Computed values

In15AlTe8Se16 [No. 8] by HSEsol => calculated Eg^SOC 2.03 eV, D_calc 4.97 g/cc, signed distance to the hull of all other phases (positive above) 5 meV atom⁻¹
TlAg3Ga20S32 [No. 121] by HSE06 hybrid DFT => calculated Eg^SOC 1.86 eV, D_calc 3.81 g/cc, signed distance to the hull of all other phases (positive above) 29 meV atom⁻¹
BiIn31Se32S16 [No. 8] by HSEsol => calculated Eg^SOC 2.06 eV, D_calc 4.30 g/cc, signed distance to the hull of all other phases (positive above) 65 meV atom⁻¹
Sr8Bi11SbO38 [No. 3] by r2SCANh => calculated Eg^SOC 1.61 eV, D_calc 6.87 g/cc, signed distance to the hull of all other phases (positive above) 69 meV atom⁻¹
In17Al6O33(BO3) [P1] by HSE06 hybrid DFT => calculated Eg^SOC 2.94 eV
Mg27Se26S [Fm-3m] by r2SCANh => calculated Eg^SOC 2.89 eV, D_calc 4.15 g/cc, signed distance to the hull of all other phases (positive above) 12 meV atom⁻¹
Ga24SnGe5O48 [No. 10] by r2SCANh => calculated Eg^SOC 4.04 eV, D_calc 5.73 g/cc, signed distance to the hull of all other phases (positive above) 4 meV atom⁻¹
HoBi7Zn16V8O48 [No. 1] by HSE06 hybrid DFT (remark: 4f levels left out) => calculated Eg^SOC 4.03 eV
Cs3Hg2MnCl9 [No. 164] by HSE06+D3 => calculated Eg^SOC 1.15 eV, D_calc 4.62 g/cc
Y12Bi3NbO28 [No. 12] by r2SCANh => calculated Eg^SOC 3.17 eV, D_calc 6.22 g/cc, signed distance to the hull of all other phases (positive above) 10 meV atom⁻¹
LiCu23Ta8Se32 [No. 111] by r2SCANh => calculated Eg^SOC 2.37 eV, D_calc 6.09 g/cc, signed distance to the hull of all other phases (positive above) 2 meV atom⁻¹
Ca8Ti15SnO40 [Cm] by r2SCANh => calculated Eg^SOC 4.31 eV, D_calc 3.64 g/cc, signed distance to the hull of all other phases (positive above) 41 meV atom⁻¹
Pb24O23Te [No. 38] by HSE06+D3 => calculated Eg^SOC 1.86 eV, D_calc 9.28 g/cc, signed distance to the hull of all other phases (positive above) 51 meV atom⁻¹
Rb16Li7AgAl8H48 [No. 12] by r2SCANh => calculated Eg^SOC 3.13 eV, D_calc 2.52 g/cc, signed distance to the hull of all other phases (positive above) 15 meV atom⁻¹
Ga17AlO18(AsO4)6 [P1] by r2SCANh => calculated Eg^SOC 4.53 eV, D_calc 5.15 g/cc, signed distance to the hull of all other phases (positive above) 19 meV atom⁻¹
Zn32O16TeSe15 [I-4] by r2SCANh => calculated Eg^SOC 1.61 eV, D_calc 5.76 g/cc, signed distance to the hull of all other phases (positive above) 115 meV atom⁻¹